1. HfZr₄Zn intermetallic in P4/mmm: PET-MAD-S 1.6 (machine-learned potential) average volume per atom 21.7 Å3/atom
2. YRhIn2 in Cmcm: DFT-LDA average volume per atom 20.5 Å3/atom
3. Ag₂Se₃Si in Cmc2₁: r²SCAN average volume per atom 24.7 Å3/atom
4. Cu₃NbSe₃Te in R3m: PET-OMAD-S (machine-learned potential) average volume per atom 22.6 Å3/atom
5. Hf3CO2 in I4/mmm: SevenNet-l3i5 (machine-learned potential) average volume per atom 12.7 Å3/atom
6. AsInSZn in R3m: WC average volume per atom 24.4 Å3/atom
7. ruthenium monosilicide (RuSi) in C2/m: HSE average volume per atom 14.4 Å3/atom
8. TiCu₄Al intermetallic in F4̄3m: DFT-LDA average volume per atom 12.5 Å3/atom
9. Ba₂BrIO in C2/m: r2SCAN+D4 average volume per atom 38.3 Å3/atom
10. Ag2ZnSnSTe3 in Cm: HISS average volume per atom 29.5 Å3/atom
11. CaMgTl₂ intermetallic in Fm3̄m: MS0 average volume per atom 25.8 Å3/atom
12. cesium zinc tin silicide (Cs₄Zn₂SnSi) in Amm2: DFT-LDA average volume per atom 37.1 Å3/atom
13. CuMg₃Zn₂ intermetallic in Amm2: HSE average volume per atom 18.1 Å3/atom
14. RuAl2 in I4/mmm, -0.75% uniaxial strain along [110]: HSEsol average volume per atom 13.3 Å3/atom
15. Bi₂Cl₂STe in P3m1, +1% uniaxial strain along [0001]: rVV10 average volume per atom 31.1 Å3/atom
16. NOSe₂ in P1̄, at 0.5 GPa: HSE06+D3(BJ) average volume per atom 18.4 Å3/atom